{"formula": "freestanding (101)-oriented tetragonal Hf0.5Zr0.5O2 (P42/nmc) thin film with a thickness of 5 cation layers", "case": "indexing basis (a, b, c) = (3.6, 3.6, 5.2) Å, interleaved Hf and Zr planes, ε∥ = -3% (biaxial), both faces bare", "xc": "r2SCAN+rVV10", "remark": "not checked against measurements; the k-mesh can miss a band edge", "ionisation energy (polarization's positive face) [eV]": 6.90, "ionisation energy (polarization's negative face) [eV]": 7.45, "electron affinity (polarization's positive face) [eV]": 2.67, "electron affinity (polarization's negative face) [eV]": 3.23, "computed band gap (counting any surface states) [eV]": 4.2}
{"formula": "freestanding HfO2 membrane with (111) faces and 5 cation layers, derived from the polar oIII polymorph (Pca2_1)", "case": "polarization along c, per 45 Å² cell: 3 H2O on each side, 1 H⁺ removed from the positive side and added to the negative side", "xc": "one-shot HSE06 on r2SCAN+rVV10 orbitals and geometries", "remark": "not checked against measurements; sensitive to the arrangement of H; the k-mesh can miss a band edge", "ionisation energy (polarization's positive face) [eV]": 7.70, "ionisation energy (polarization's negative face) [eV]": 6.74, "electron affinity (polarization's positive face) [eV]": 1.83, "electron affinity (polarization's negative face) [eV]": 0.87, "computed band gap (counting any surface states) [eV]": 5.9}